Computed values

At the r2SCAN+U level, Zn2MnO3 (space group Cm) shows a modulus of rigidity (G) of 35 GPa and a Young's modulus of 97 GPa.
At the r2SCAN+rVV10 level, Pm3TlC (space group Pm-3m) shows a modulus of rigidity (G) of 55 GPa and a Young's modulus of 132 GPa.
According to r2SCAN+rVV10, NbVSe2 (space group P63/mmc) has a calculated Eg of 0.00 eV.
At the r2SCAN level, Fe4CoPd6Pt7 (space group Amm2) shows a ΔHf of -0.23 eV/atom.
According to r2SCAN+U, LaTi7O12 (space group Cc) has a ΔHf of -3.17 eV/atom.
According to r2SCAN, NiPdSi (space group P-62m) (remark: the crystal is unstable) has an energy to precipitate solid elemental nickel of 0.71 eV per Ni atom.
According to r2SCAN+rVV10, Ga3CrTe6 (space group R-3m) has a mean atomic volume of 28.4 Å³ per atom.
At the r2SCAN level, Pd9Pb (space group P4/mmm) shows a ΔHf of -0.11 eV/atom.
At the r2SCAN+D4 level, scandium oxybromide (ScOBr) (space group P4/nmm) shows a K0 of 42 GPa.
According to r2SCAN, Sr2Y2O5 (space group Cmcm) has a ΔHf of -3.44 eV/atom.
At the PBEsol+DMFT at 600 K with a fixed double counting, paramagnetic level, MgFe3Cu2Al4 (space group P4/mmm) (double counting: fixed, bands: pbesol, kelvin: 600) shows a gap in the paramagnetic DMFT spectral function of 0.0 eV, a m*/m_DFT from DMFT of 1.82, a linear specific-heat coefficient γ (DMFT, per f.u.) of 43.5 mJ/(mol K²), a largest long-lived local moment of the paramagnet along a single axis from dynamical mean-field theory of 0.97 μ_B and a largest instantaneous local magnetic moment along one axis from DMFT of 1.88 μ_B.
According to r2SCAN, Ir2FeGa (space group Cmcm) has a K0 of 253 GPa.
At the r2SCAN+rVV10 level, Cu2SiO3(SeO3) (space group P-1) shows a mean atomic volume of 12.9 Å³ per atom.
At the r2SCAN+rVV10 level, PtSn2 (space group Pa-3) (no spin) shows a ΔHf of -0.36 eV/atom.
At the r2SCAN level, Mg2ZrAu (space group C2/m) shows a calculated Eg of 0.00 eV.
According to r2SCAN, Fe3Co5 (space group P4/mmm) has a largest atom-resolved magnetic moment of 3.04 μ_B, a magnetization of 2.33 T, a Fermi-level spin polarization magnitude of 65 % and a min(E_non-FM) − EFM of 149 meV per magnetic atom.